DFT results

1. monoclinic Al2Ga5N5P2 (Cm, #8): DFT (r2SCAN) average electron effective mass 0.20 m_0
2. BiSeI (P21/m), sheet, 3 layers: r2SCAN+D3(BJ) average electron effective mass 0.21 m_0
3. rhombohedral FrICl2 (R-3m, #166): hybrid DFT (HSE06) average electron effective mass 0.75 m_0
4. rhombohedral Al3InP2Sb2 (R3m, #160): DFT (r2SCAN) average electron effective mass 0.14 m_0
5. trigonal CuYS2 (P3m1, #156): MS1 average electron effective mass 0.77 m_0
6. triclinic AuK2I2Br3 (P1, #1): vdW-DF-cx (remark: doubtful) average electron effective mass 0.23 m_0
7. rhombohedral ZnSnSSe (R3m, #160), two-dimensional crystal, 2 ML: rSCAN average electron effective mass 0.52 m_0
8. monoclinic Pt3SeS5 (Cm, #8), two-dimensional crystal, 2 ML: rev-vdW-DF2 (remark: doubtful) average electron effective mass 0.36 m_0